Simulation summary

* the gas-phase ion-pair formation e⁻ + SiF(NH2)2 → SiF(NH2)⁺ + NH2⁻ + e⁻: r²SCAN-D4//ωB97X-D3(BJ) (remark: not checked against measurements) 0 K thermochemical threshold energy 11.14 eV
* gas-phase DEA pathway from HfF3(OH) to the fragment anion OH⁻ and its neutral counterpart HfF3: r²SCAN-D4//ωB97X-D3(BJ) (remark: not checked against measurements) 0 K thermochemical threshold energy 4.04 eV
* the gas-phase dissociative electron attachment e⁻ + BCl2(NEtMe) → BCl2 + NEtMe⁻: B2GP-PLYP-D3(BJ)//ωB97X-D3(BJ) (remark: not checked against measurements) 0 K thermochemical threshold energy 4.75 eV
* gas-phase dissociative ionization e⁻ + W(NtBu)(NMe2) → W(NtBu)⁺ + NMe2 + 2 e⁻: r²SCAN-D4//ωB97X-D3(BJ) (remark: not checked against measurements; a ground state's spin is unsure) 0 K thermochemical threshold energy 9.88 eV
* dissociative electron attachment to gas-phase WF3Cl2 yielding WF2Cl2⁻ + F: ωB97M-V//ωB97X-D3(BJ) (remark: not checked against measurements) 0 K thermochemical threshold energy 2.14 eV
* gas-phase dissociative ionization e⁻ + Hf(NMe2)3(OMe) → Hf(NMe2)3 + OCH3⁺ (rearranged) + 2 e⁻: PBE0-D3(BJ)//ωB97X-D3(BJ) (remark: not checked against measurements) 0 K thermochemical threshold energy 12.41 eV
* gas-phase dissociative electron attachment e⁻ + GeH2(SMe2) → GeH(SMe2)⁻ (as loosely held pieces) + H: B2GP-PLYP-D3(BJ)//ωB97X-D3(BJ) (remark: not checked against measurements) 0 K thermochemical threshold energy 2.50 eV
* gas-phase dissociative ionization e⁻ + As(vinyl)3 → As(vinyl)2⁺ + C2H3 + 2 e⁻: r²SCAN-D4//ωB97X-D3(BJ) (remark: not checked against measurements) 0 K thermochemical threshold energy 10.02 eV
* gas-phase dissociative ionization e⁻ + HfCl2(OtBu) → HfCl2⁺ + OtBu + 2 e⁻: PBE0-D3(BJ)//ωB97X-D3(BJ) (remark: not checked against measurements) 0 K thermochemical threshold energy 12.75 eV
* gas-phase ion-pair formation e⁻ + Ru(CO)4(NCMe) → Ru(CO)4⁻ + MeCN⁺ + e⁻, NCMe: acetonitrile: ωB97M-V//ωB97X-D3(BJ) (remark: not checked against measurements) 0 K thermochemical threshold energy 10.99 eV
* gas-phase dissociative electron attachment e⁻ + ZnMe(OiPr) → Zn(OiPr)⁻ + CH3: B2GP-PLYP-D3(BJ)//ωB97X-D3(BJ) (remark: not checked against measurements) 0 K thermochemical threshold energy 1.47 eV
* the gas-phase dissociative electron attachment e⁻ + SnF(NH2) → SnF + NH2⁻: CCSD(T)//ωB97X-D3(BJ) (remark: not checked against measurements) 0 K thermochemical threshold energy 2.65 eV